Computed values

SiCH₃ adsorbed on the Ni (111) facet was studied in RPBE//rev-vdW-DF2 (remark: the same calculation in rev-vdW-DF2 missed its lab check), where its formation energy relative to CH₄(g), SiH₄(g) and H₂(g) equals -0.57 eV.
Within rev-vdW-DF2, adsorbed COOH on Si-terminated NiSi₂(111) (remark: this method missed its lab check) is found to have a formation energy relative to H₂O(g), CH₄(g) and H₂(g) of 1.70 eV.
a SiH₃SiH₂SiH₂ surface species on NiSi(010) with Ni and Si in the outermost layer (axis lengths b < a < c) was studied in RPBE//rev-vdW-DF2 (remark: the same calculation in rev-vdW-DF2 missed its lab check), where its formation energy ΔEf with respect to gaseous SiH₄ and H₂ equals -0.41 eV.
Within HISS, interstitial H near the a-HfO₂/a-InGaZnO₄ interface (depth of 1.0 Å in amorphous InGaZnO₄ from interface 2, 1 O neighbor(s) in charge state +1, 1 Hf and 2 Zn neighbor(s) in charge state -1, EF = E_VBM of a-InGaZnO₄, referenced to molecular H₂) (remark: one site in one model; not checked against measurements) is found to have a defect formation energy in charge state +1 of -4.28 eV and a defect formation energy in charge state -1 of 5.03 eV.